Relaxed structures from a DFT study of these cases:
- HfI4 adsorbed on a full inhibitor layer of butylphosphonic acid (bound by BuPO3H2 → PC4H10O3* + ½ H2; 5.4 per nm²) on bare Cu(111)
- the reaction HfI4 → HfI3* + I* at a full inhibitor layer of butylphosphonic acid (bound by BuPO3H2 → PC4H10O3* + ½ H2; 5.4 per nm²) on bare Cu(111)
- the reaction [C4H9O3P]H* + HfI4 → [C4H9O3P]HfI3* + HI at a full inhibitor layer of butylphosphonic acid (bound by BuPO3H2 → PC4H10O3* + ½ H2; 5.4 per nm²) on bare Cu(111)
- HfI4 adsorbed on a full inhibitor layer of butylphosphonic acid (bound by BuPO3H2 → PC4H10O3* + ½ H2; 5.4 per nm²), less one molecule per cell, on bare Cu(111)
- the reaction [C4H10O3P]* + HfI4 → I* + [C4H10O3P]HfI3* at a full inhibitor layer of butylphosphonic acid (bound by BuPO3H2 → PC4H10O3* + ½ H2; 5.4 per nm²), less one molecule per cell, on bare Cu(111)
- the reaction HfI4 → HfI3* + I* at a full inhibitor layer of butylphosphonic acid (bound by BuPO3H2 → PC4H10O3* + ½ H2; 5.4 per nm²), less one molecule per cell, on bare Cu(111)

They can include metastable forms and reference structures, such as a clean host or a free molecule. Learned potentials proposed many of the starting structures, and made any amorphous part.

A slab (C32Cu108H80HfI4O24P8), relaxed in r2SCAN+rVV10 with the first 54 atoms held:
257
Lattice="13.0813 0 0 -6.5407 11.3288 0 0 0 32.5" pbc="T T F"
Cu 2.907 0 6
Cu 7.267 0 6
Cu 11.628 0 6
Cu 0.727 1.259 6
Cu 5.087 1.259 6
Cu 9.448 1.259 6
Cu -1.454 2.518 6
Cu 2.907 2.518 6
Cu 7.267 2.518 6
Cu 0.727 3.776 6
Cu 5.087 3.776 6
Cu 9.448 3.776 6
Cu -1.454 5.035 6
Cu 2.907 5.035 6
Cu 7.267 5.035 6
Cu -3.634 6.294 6
Cu 0.727 6.294 6
Cu 5.087 6.294 6
Cu -1.454 7.553 6
Cu 2.907 7.553 6
Cu 7.267 7.553 6
Cu -3.634 8.811 6
Cu 0.727 8.811 6
Cu 5.087 8.811 6
Cu -5.814 10.07 6
Cu -1.453 10.07 6
Cu 2.907 10.07 6
Cu 1.454 0 8.056
Cu 5.814 0 8.056
Cu 10.174 0 8.056
Cu -0.727 1.259 8.056
Cu 3.634 1.259 8.056
Cu 7.994 1.259 8.056
Cu 1.454 2.518 8.056
Cu 5.814 2.518 8.056
Cu 10.174 2.518 8.056
Cu -0.727 3.776 8.056
Cu 3.634 3.776 8.056
Cu 7.994 3.776 8.056
Cu -2.907 5.035 8.056
Cu 1.454 5.035 8.056
Cu 5.814 5.035 8.056
Cu -0.727 6.294 8.056
Cu 3.634 6.294 8.056
Cu 7.994 6.294 8.056
Cu -2.907 7.553 8.056
Cu 1.454 7.553 8.056
Cu 5.814 7.553 8.056
Cu -5.087 8.811 8.056
Cu -0.727 8.811 8.056
Cu 3.634 8.811 8.056
Cu -2.907 10.07 8.056
Cu 1.454 10.07 8.056
Cu 5.814 10.07 8.056
Cu 4.351 0.012 10.14
Cu 2.191 1.241 10.093
Cu 10.878 1.245 10.088
Cu 6.534 1.267 10.145
Cu -0.017 2.501 10.076
Cu 4.365 2.498 10.083
Cu 8.73 2.514 10.138
Cu 2.168 3.762 10.09
Cu 6.551 3.774 10.121
Cu -0.003 5.003 10.123
Cu 4.353 5.037 10.088
Cu 8.719 5.01 10.087
Cu -2.18 6.258 10.088
Cu 6.527 6.289 10.111
Cu 0 7.524 10.073
Cu -4.366 7.568 10.09
Cu -2.204 8.815 10.087
Cu 2.169 8.768 10.083
Cu 4.363 10.039 10.08
Cu -0.008 10.073 10.068
Cu 2.166 11.321 10.07
Cu 6.531 11.29 10.074
Cu 10.905 3.762 10.161
Cu 2.166 6.28 10.162
Cu 4.333 7.525 10.157
Cu 6.52 8.804 10.156
Cu -4.383 10.06 10.172
Cu 0.735 1.198 12.013
Cu -3.602 6.315 12.029
Cu -1.467 7.54 12.032
Cu 0.69 8.798 12.037
Cu 2.889 10.014 12.012
Cu 9.428 1.181 12.131
Cu 11.625 2.45 12.139
Cu 2.902 2.465 12.079
Cu 0.73 3.664 12.128
Cu 5.109 3.771 12.052
Cu 2.888 5.023 12.117
Cu 7.288 5.03 12.13
Cu 7.275 7.576 12.112
Cu -1.447 10.068 12.083
Cu 0.735 11.303 12.118
Cu 5.043 11.264 12.053
Cu 2.908 0.006 12.183
Cu 5.135 1.241 12.234
Cu 7.284 2.543 12.169
Cu 9.506 3.747 12.208
Cu -1.454 5.013 12.213
Cu 0.697 6.24 12.165
Cu 5.093 6.251 12.177
Cu -3.602 8.814 12.211
Cu 5.04 8.772 12.177
Cu 2.828 7.518 12.284
Cu 7.234 10.051 12.258
O 3.65 3.555 13.66
O 8.279 6.119 13.706
O 11.814 0.931 13.786
O -0.336 5.639 13.925
O 0.201 9.255 13.889
O 2.771 0.08 14.138
O 8.749 0.462 14.065
O 7.722 2.765 14.075
O 4.514 8.594 14.083
O 0.681 3.34 14.16
O 5.264 6.173 14.209
O -3.161 8.952 14.227
O 5.149 1.643 14.306
O 10.05 4.423 14.263
O 1.957 7.481 14.321
O 6.805 10.319 14.303
P 4.432 2.888 14.815
P 9.223 5.593 14.808
P 12.601 0.193 14.881
P 8.401 1.702 14.915
P 0.348 4.651 14.879
H 5.399 4.851 14.91
P 5.161 7.52 14.937
H -3.008 7.647 14.866
P 1.118 8.617 14.925
H 6.752 8.933 14.941
H 2.202 10.494 14.927
H 5.011 0.271 15.002
H 0.631 2.049 14.977
H 9.95 3.156 15.03
H 1.845 6.205 14.958
P -3.201 10.292 14.985
O -2.897 6.721 15.296
O 6.604 8.013 15.348
O 5.431 3.948 15.384
O 1.66 5.301 15.431
O -1.752 10.715 15.441
O 9.71 2.305 15.542
O 2.07 9.704 15.541
O 0.491 1.225 15.551
H 4.279 10.31 15.838
H 2.638 1.782 15.888
H 6.75 0.429 16.028
H -1.38 3.535 16.011
H 7.578 4.361 15.968
H -0.54 7.297 15.961
C 3.364 2.533 16.201
C 8.254 5.17 16.249
H 3.395 6.667 16.213
C 4.981 11.052 16.223
C 7.42 1.229 16.343
C -0.657 4.29 16.322
C 0.121 8.093 16.315
H -4.976 9.483 16.307
H 10.953 0.633 16.435
H 2.826 3.469 16.375
H 7.639 6.062 16.411
C 4.272 7.26 16.473
H -0.519 8.964 16.498
C -4.073 10.046 16.533
H 6.796 2.101 16.564
H -1.224 5.196 16.555
H 3.903 8.236 16.8
H -4.394 11.033 16.878
H 5.461 5.618 17.237
H -2.841 8.401 17.229
H 4.578 1.13 17.319
H 0.705 2.914 17.284
H 9.659 3.952 17.349
H 6.158 9.595 17.313
H 1.465 6.809 17.417
H 2.284 11.273 17.359
C 4.095 2.099 17.474
C 9.036 4.833 17.517
C 5.667 10.555 17.496
C 8.18 0.793 17.594
C 0.104 3.787 17.551
C 5.034 6.559 17.597
C 0.859 7.701 17.592
C -3.289 9.317 17.627
H 4.89 2.817 17.71
H 9.71 5.659 17.772
H 6.452 11.258 17.799
H 8.829 1.603 17.942
H 0.799 4.557 17.904
H 5.874 7.182 17.927
H 1.551 8.503 17.879
H -2.463 9.947 17.975
H 11.498 2.677 18.273
H 3.832 9.774 18.3
H -0.012 10.951 18.311
H 2.303 1.352 18.399
H 7.362 3.803 18.382
H 3.278 5.641 18.408
H -0.843 6.684 18.42
H 8.065 8.323 18.412
C 4.669 10.398 18.637
C 7.206 0.395 18.698
C 3.141 2.011 18.659
C -0.859 3.401 18.669
C 8.092 4.566 18.685
C -0.112 7.439 18.737
H 2.7 2.998 18.835
C 4.105 6.264 18.771
C -4.206 8.957 18.793
H 10.776 0.047 18.873
H 6.573 1.255 18.942
H 7.512 5.472 18.888
H -0.689 8.35 18.931
H -1.442 4.281 18.961
H 3.649 7.199 19.118
H -4.687 9.868 19.17
H 0.345 1.88 19.644
H 5.225 4.61 19.615
H -3.012 7.326 19.578
H 5.728 8.815 19.684
H 4.194 0.497 19.806
H 9.361 3.191 19.785
H 1.937 10.319 19.759
C 3.806 1.512 19.933
C -0.17 2.812 19.892
C 4.794 5.563 19.933
H 1.134 6.056 19.85
C -3.492 8.242 19.931
C 5.285 9.795 19.887
C 8.804 4.117 19.953
C 0.578 6.983 20.014
C 1.353 11.222 19.959
H 4.645 2.153 20.218
H 0.574 3.502 20.3
H 9.518 4.872 20.294
H 5.606 6.173 20.339
H 6.077 10.437 20.282
H 8.581 0.645 20.355
H 1.289 7.735 20.366
H -2.714 8.873 20.37
H -0.889 2.594 20.684
H 4.093 5.36 20.746
H -4.188 7.971 20.728
H 4.535 9.664 20.67
H 0.63 10.985 20.743
H 3.101 1.501 20.766
H 8.095 3.939 20.764
H -0.142 6.803 20.815
I -4.912 10.764 22.783
I 10.562 0.783 23.039
I 4.982 7.852 23.43
Hf 5.801 10.339 23.928
I 6.061 10.643 26.558

A slab (C32Cu108H80HfI4O24P8), relaxed in r2SCAN+rVV10 with the first 54 atoms held:
257
Lattice="13.0813 0 0 -6.5407 11.3288 0 0 0 32.5" pbc="T T F"
Cu 2.907 0 6
Cu 7.267 0 6
Cu 11.628 0 6
Cu 0.727 1.259 6
Cu 5.087 1.259 6
Cu 9.448 1.259 6
Cu -1.454 2.518 6
Cu 2.907 2.518 6
Cu 7.267 2.518 6
Cu 0.727 3.776 6
Cu 5.087 3.776 6
Cu 9.448 3.776 6
Cu -1.454 5.035 6
Cu 2.907 5.035 6
Cu 7.267 5.035 6
Cu -3.634 6.294 6
Cu 0.727 6.294 6
Cu 5.087 6.294 6
Cu -1.454 7.553 6
Cu 2.907 7.553 6
Cu 7.267 7.553 6
Cu -3.634 8.811 6
Cu 0.727 8.811 6
Cu 5.087 8.811 6
Cu -5.814 10.07 6
Cu -1.453 10.07 6
Cu 2.907 10.07 6
Cu 1.454 0 8.056
Cu 5.814 0 8.056
Cu 10.174 0 8.056
Cu -0.727 1.259 8.056
Cu 3.634 1.259 8.056
Cu 7.994 1.259 8.056
Cu 1.454 2.518 8.056
Cu 5.814 2.518 8.056
Cu 10.174 2.518 8.056
Cu -0.727 3.776 8.056
Cu 3.634 3.776 8.056
Cu 7.994 3.776 8.056
Cu -2.907 5.035 8.056
Cu 1.454 5.035 8.056
Cu 5.814 5.035 8.056
Cu -0.727 6.294 8.056
Cu 3.634 6.294 8.056
Cu 7.994 6.294 8.056
Cu -2.907 7.553 8.056
Cu 1.454 7.553 8.056
Cu 5.814 7.553 8.056
Cu -5.087 8.811 8.056
Cu -0.727 8.811 8.056
Cu 3.634 8.811 8.056
Cu -2.907 10.07 8.056
Cu 1.454 10.07 8.056
Cu 5.814 10.07 8.056
Cu 2.187 1.231 10.085
Cu 10.88 1.242 10.074
Cu 6.527 1.258 10.148
Cu -0.019 2.497 10.073
Cu 4.359 2.488 10.08
Cu 8.721 2.52 10.129
Cu 2.163 3.756 10.09
Cu 6.545 3.77 10.112
Cu 0.001 5.004 10.125
Cu 4.346 5.027 10.086
Cu 8.72 5.014 10.089
Cu -2.172 6.274 10.117
Cu 6.524 6.283 10.105
Cu -0.01 7.516 10.082
Cu 4.335 7.518 10.148
Cu 8.712 7.559 10.092
Cu -2.199 8.804 10.112
Cu 2.169 8.765 10.087
Cu 4.36 10.036 10.078
Cu -0.008 10.075 10.08
Cu -2.195 11.327 10.145
Cu 2.162 11.319 10.068
Cu 6.529 11.281 10.076
Cu 10.9 3.769 10.151
Cu 2.168 6.276 10.164
Cu 6.516 8.796 10.159
Cu -4.387 10.047 10.168
Cu 0.72 1.187 12.008
Cu 5.093 3.751 12.045
Cu -3.601 6.309 12.045
Cu 0.73 8.814 12.028
Cu 2.886 10.024 12.02
Cu 5.033 11.272 12.045
Cu 9.43 1.213 12.092
Cu 2.884 2.45 12.065
Cu 11.618 2.448 12.121
Cu 0.718 3.652 12.129
Cu 2.885 5.002 12.125
Cu 7.274 5.017 12.114
Cu -1.443 7.548 12.115
Cu 7.259 7.562 12.116
Cu -1.44 10.09 12.105
Cu 0.744 11.319 12.146
Cu 5.108 1.243 12.234
Cu 7.275 2.55 12.154
Cu 9.505 3.754 12.211
Cu -1.447 5.015 12.195
Cu 0.722 6.223 12.179
Cu 5.084 6.226 12.163
Cu -3.615 8.798 12.207
Cu 5.035 8.76 12.176
Cu -3.654 11.314 12.174
Cu 2.843 7.514 12.281
Cu 7.205 10.038 12.267
O 3.489 3.531 13.683
O 8.17 6.089 13.687
O 11.606 0.806 13.832
O -0.245 8.735 13.78
O 8.389 0.323 14.027
O -0.518 5.466 13.96
O 4.312 8.453 14.038
O 2.593 0.008 14.114
O 7.497 2.686 14.09
O 0.54 3.18 14.149
O 5.166 6.077 14.198
O -3.381 8.858 14.24
O 4.97 1.597 14.304
O 9.854 4.314 14.278
O 1.729 7.275 14.345
O 6.639 10.21 14.32
P 4.254 2.837 14.829
P 9.056 5.506 14.81
H 1.717 10.337 14.8
P 12.405 0.063 14.907
H 4.845 0.214 14.926
P 8.153 1.585 14.893
P 0.152 4.459 14.899
H 5.258 4.772 14.923
P 4.983 7.413 14.928
H -3.175 7.538 14.904
P 0.753 8.331 14.876
P -3.359 10.22 14.95
H 0.464 1.892 14.998
H 9.745 2.996 14.985
H 1.634 6.005 15.021
H 6.56 8.868 14.964
O -3.056 6.616 15.332
O -1.872 10.617 15.305
O 9.524 2.115 15.448
O 5.245 3.886 15.43
O 6.386 7.955 15.393
O 1.559 9.557 15.422
O 1.428 5.124 15.52
O 0.286 1.094 15.596
H 4.073 10.163 15.835
H 2.478 1.69 15.895
H 7.34 4.313 15.891
H -1.547 3.238 15.977
H -0.816 6.983 16.011
H 6.485 0.408 16.093
H 3.209 6.487 16.14
C 3.19 2.452 16.212
C 8.047 5.077 16.217
C 4.779 10.895 16.239
C -0.877 4.033 16.309
C -0.192 7.827 16.308
C 7.222 1.162 16.368
H 2.635 3.376 16.396
H 7.472 5.987 16.423
C 4.046 7.119 16.43
H -0.868 8.677 16.448
H -5.026 9.377 16.393
H 10.747 0.474 16.451
H -1.5 4.906 16.525
C -4.175 10.042 16.542
H 6.67 2.072 16.625
H 3.62 8.079 16.738
H -4.58 11.023 16.803
H 5.275 5.534 17.241
H 4.449 1.072 17.309
H 0.545 2.753 17.318
H 9.367 3.72 17.264
H 5.936 9.43 17.341
H 2.041 11.1 17.302
H -2.815 8.574 17.364
C 3.94 2.027 17.477
C 8.8 4.632 17.47
H 1.251 6.704 17.453
C 5.452 10.394 17.518
C 8.023 0.67 17.572
C -0.129 3.576 17.564
C 4.799 6.457 17.584
C 0.571 7.546 17.599
H 4.721 2.761 17.707
C -3.277 9.521 17.665
H 9.528 5.397 17.761
H -2.461 10.229 17.83
H 6.241 11.093 17.82
H 8.755 1.427 17.871
H 0.492 4.393 17.948
H 5.599 7.114 17.939
H 1.191 8.413 17.863
H 7.632 7.918 18.009
H 11.313 2.351 18.204
H 7.096 3.631 18.309
H 3.6 9.649 18.324
H 2.193 1.216 18.434
H 3.059 5.468 18.352
H -1.06 6.427 18.442
H -0.188 10.945 18.415
C -1.106 3.112 18.639
C 7.836 4.378 18.624
C 7.093 0.36 18.74
C 3.011 1.905 18.678
C 3.85 6.127 18.732
C 4.446 10.263 18.656
H 7.271 5.293 18.824
C -0.376 7.227 18.754
H 2.538 2.877 18.863
H -1.754 3.948 18.922
H 8.918 7.137 18.926
C 8.235 7.99 18.918
H 4.028 11.252 18.873
H 6.524 1.262 18.99
H -1.007 8.1 18.961
C -4.059 9.291 18.958
H 3.347 7.044 19.061
H -4.728 10.142 19.136
H 0.169 1.661 19.63
H 5.009 4.521 19.615
H 9.088 2.989 19.726
H 4.159 0.438 19.793
H 0.983 5.929 19.835
H 7.565 7.889 19.773
H 5.369 8.638 19.755
H -3.364 9.267 19.804
H 1.769 10.226 19.788
C 3.724 1.43 19.936
C -0.425 2.545 19.877
C 8.53 3.913 19.895
C 4.542 5.464 19.914
C 5.046 9.668 19.92
C 0.359 6.808 20.019
C 1.273 11.181 19.98
H 4.536 2.111 20.208
H 5.919 10.24 20.243
H 8.579 0.56 20.311
H 0.248 3.278 20.33
H 9.24 4.665 20.252
H 5.33 6.105 20.322
H 1.016 7.607 20.375
H -1.158 2.253 20.633
H 7.811 3.728 20.698
H 3.837 5.249 20.72
H 4.327 9.665 20.743
H 3.04 1.374 20.784
H -0.335 6.564 20.826
H 0.577 11.037 20.809
I -1.577 9.324 22.483
I 7.949 6.813 22.774
I -5.514 11.155 22.799
Hf -4.005 9.097 23.556
I -3.786 9.1 26.207

A slab (C32Cu108H80O24P8), relaxed in r2SCAN+rVV10 with the first 54 atoms held:
252
Lattice="13.0813 0 0 -6.5407 11.3288 0 0 0 27.5" pbc="T T F"
Cu 2.907 0 6
Cu 7.267 0 6
Cu 11.628 0 6
Cu 0.727 1.259 6
Cu 5.087 1.259 6
Cu 9.448 1.259 6
Cu -1.454 2.518 6
Cu 2.907 2.518 6
Cu 7.267 2.518 6
Cu 0.727 3.776 6
Cu 5.087 3.776 6
Cu 9.448 3.776 6
Cu -1.454 5.035 6
Cu 2.907 5.035 6
Cu 7.267 5.035 6
Cu -3.634 6.294 6
Cu 0.727 6.294 6
Cu 5.087 6.294 6
Cu -1.454 7.553 6
Cu 2.907 7.553 6
Cu 7.267 7.553 6
Cu -3.634 8.811 6
Cu 0.727 8.811 6
Cu 5.087 8.811 6
Cu -5.814 10.07 6
Cu -1.453 10.07 6
Cu 2.907 10.07 6
Cu 1.454 0 8.055
Cu 5.814 0 8.055
Cu 10.174 0 8.055
Cu -0.727 1.259 8.055
Cu 3.634 1.259 8.055
Cu 7.994 1.259 8.055
Cu 1.454 2.518 8.055
Cu 5.814 2.518 8.055
Cu 10.174 2.518 8.055
Cu -0.727 3.776 8.055
Cu 3.634 3.776 8.055
Cu 7.994 3.776 8.055
Cu -2.907 5.035 8.055
Cu 1.454 5.035 8.055
Cu 5.814 5.035 8.055
Cu -0.727 6.294 8.055
Cu 3.634 6.294 8.055
Cu 7.994 6.294 8.055
Cu -2.907 7.553 8.055
Cu 1.454 7.553 8.055
Cu 5.814 7.553 8.055
Cu -5.087 8.811 8.055
Cu -0.727 8.811 8.055
Cu 3.634 8.811 8.055
Cu -2.907 10.07 8.055
Cu 1.454 10.07 8.055
Cu 5.814 10.07 8.055
Cu 10.886 1.238 10.073
Cu 2.149 1.257 10.087
Cu -0.023 2.481 10.113
Cu 4.365 2.481 10.138
Cu 8.691 2.493 10.086
Cu -2.177 3.776 10.078
Cu 2.176 3.752 10.084
Cu 6.547 3.771 10.136
Cu -0.012 4.999 10.071
Cu 4.361 5.016 10.127
Cu 8.697 5.05 10.061
Cu -2.167 6.278 10.138
Cu 2.186 6.262 10.094
Cu 6.53 6.294 10.146
Cu 4.339 7.519 10.116
Cu -4.365 7.561 10.125
Cu -0.022 7.551 10.111
Cu 2.17 8.783 10.112
Cu 6.5 8.789 10.101
Cu -4.372 10.042 10.075
Cu 0.014 10.069 10.093
Cu 4.302 10.061 10.125
Cu -2.159 11.312 10.072
Cu 2.144 11.313 10.114
Cu 6.529 11.289 10.092
Cu 6.551 1.246 10.154
Cu -2.163 8.799 10.157
Cu 2.889 0.003 12.005
Cu 9.443 3.807 11.998
Cu 0.707 6.23 12.025
Cu 9.427 1.249 12.068
Cu 2.887 2.433 12.146
Cu 11.562 2.527 12.087
Cu 0.701 3.724 12.089
Cu 5.1 3.749 12.139
Cu 2.893 4.984 12.125
Cu -3.622 6.292 12.104
Cu 2.85 7.472 12.147
Cu 0.673 8.724 12.105
Cu 4.975 8.802 12.09
Cu 7.261 10.033 12.089
Cu -1.416 10.08 12.104
Cu 5.029 11.274 12.093
Cu 0.714 1.211 12.151
Cu 5.092 1.266 12.187
Cu 7.295 2.546 12.183
Cu -1.445 4.989 12.199
Cu 7.282 5.085 12.16
Cu 5.093 6.266 12.201
Cu 7.279 7.578 12.165
Cu -3.564 8.829 12.163
Cu 2.788 10.099 12.177
Cu -1.456 7.506 12.266
O -0.659 11.319 13.576
O 1.351 9.75 13.674
O 12.721 0.442 13.777
O 2.436 3.739 13.774
O 7.307 8.85 13.893
O 10.89 2.131 14.026
O 7.822 5.299 14.064
O 7.506 2.788 14.185
O -0.499 4.857 14.157
O -1.457 7.206 14.244
O 2.839 7.449 14.168
O -3.443 9.753 14.167
O 4.874 8.896 14.3
H 5.913 8.899 14.299
Cu 3.262 0.332 14.378
P 0.472 10.745 14.45
O 5.128 6.388 14.482
H 4.904 4.885 14.627
H 7.759 1.487 14.708
H 10.074 3.162 14.732
O 4.795 3.871 14.658
P 12.047 1.414 14.751
H -0.162 3.407 14.844
H 1.441 7.024 14.827
P 4.207 7.547 14.825
P 8.028 4.05 14.9
O 7.966 0.517 14.997
P 3.319 3.398 14.984
P -0.658 6.147 14.989
P -4.713 9.298 14.962
O 3.359 1.926 15.35
O -0.019 2.5 15.258
O 9.543 3.851 15.257
H -3.724 7.17 15.367
O 0.738 6.708 15.46
H -0.844 9.103 15.518
O -5.238 10.422 15.81
H 4.007 11.319 15.81
C -0.309 9.99 15.873
C -4.34 7.854 15.956
H 2.5 5.321 16.074
H 7.776 7.354 16.104
C 11.437 0.523 16.169
H -1.068 10.712 16.205
H -2.34 5.244 16.348
C 2.731 4.306 16.399
H 6.367 4.785 16.43
H 5.652 11.106 16.419
C 7.296 4.223 16.524
H 1.768 3.853 16.649
C -1.423 5.793 16.566
C 3.958 7.809 16.582
H 3.43 8.767 16.634
H 6.214 2.377 16.75
H 1.373 8.927 16.684
H 3.248 7.054 16.931
H -1.714 6.764 16.966
C 0.647 9.672 17.019
H 2.239 1.702 17.081
H 7.931 2.218 17.055
H 10.372 2.162 17.109
H 7.995 4.843 17.096
C 7.07 2.877 17.217
H -0.26 4.08 17.215
H -2.634 8.372 17.18
H 5.881 8.626 17.163
C -3.712 8.234 17.299
H -5.531 10.534 17.265
H 1.204 10.578 17.281
C 11.108 1.396 17.38
H 4.551 4.889 17.397
H 5.717 6.9 17.463
C 5.179 7.854 17.5
C 3.665 4.282 17.607
C -0.574 5.055 17.6
H -4.067 9.206 17.628
H -1.067 1.92 17.698
H 4.019 3.262 17.789
H 0.336 5.629 17.796
O 1.745 1.752 17.923
H -0.566 8.204 18.006
H -3.608 6.252 18.168
H 3.167 11.307 18.185
C -0.071 9.148 18.257
O -5.686 10.736 18.254
C -4.02 7.238 18.408
C 10.58 0.547 18.53
H 7.976 7.107 18.456
H -0.864 9.846 18.547
C 6.839 3.021 18.715
H -2.213 4.218 18.712
H 2.574 5.803 18.672
P 1.947 0.414 18.783
H 4.81 11.144 18.791
O -3.197 11.264 18.764
H 6.062 3.767 18.893
C 2.968 4.797 18.859
C -1.338 4.851 18.905
C 4.735 8.156 18.931
H 4.207 9.113 18.931
H 5.504 1.32 18.966
H 2.097 4.164 19.039
H 7.213 0.937 19.179
H 7.748 3.425 19.178
H -1.723 5.813 19.25
H 3.995 7.409 19.234
H 1.658 8.191 19.151
C 6.449 1.699 19.363
C 0.883 8.915 19.419
H 9.442 2.105 19.52
H 6.63 8.918 19.639
H -0.029 3.3 19.664
H -2.425 7.871 19.74
H 1.387 9.842 19.708
C 10.207 1.362 19.758
C -3.507 7.715 19.759
H 4.756 5.426 19.922
C 5.871 8.196 19.942
C -0.483 4.235 20.001
H 6.354 7.22 20.041
H -3.954 8.677 20.019
C 3.867 4.813 20.085
H 11.073 1.898 20.153
H 0.252 1.149 20.272
H 4.203 3.804 20.338
H 0.327 4.91 20.289
H 0.36 8.535 20.299
C 1.285 0.81 20.4
H 6.338 1.799 20.446
H 9.814 0.727 20.555
H -3.734 7 20.553
H 2.117 2.772 20.677
H -1.072 4.025 20.897
H 5.5 8.48 20.929
H -5.308 11.177 20.924
H 3.344 5.217 20.955
C 2.105 1.813 21.201
H 3.145 1.474 21.253
H 0.498 2.307 22.539
C 1.553 2.019 22.607
H 2.252 4.048 22.896
H 1.575 1.064 23.145
C 2.324 3.074 23.386
H 3.384 2.817 23.452
H 1.943 3.183 24.402
